Calculated properties

F-substituted InGaZnO$_4$ (R3m, 2.78% of the O sublattice, 1.4×10²¹ cm⁻³), crystal with Ga and Zn in separate layers, periodic array of neutral dopants, site beside 1 Ga and 3 Zn, at the undoped r2SCAN lattice, site symmetry m
functional: DFT (r2SCAN)
remark: not checked against measurements; the cell's shape limits the site symmetry; another form is close in energy, and other methods may prefer it
average F nearest-neighbor distance: 2.176 Å
shortest F nearest-neighbor distance: 2.104 Å
maximum F–ligand bond length: 2.389 Å
shift of F away from its nominal lattice site: 0.21 Å
mean nearest-neighbour distance at the substitution site in the pristine host: 1.988 Å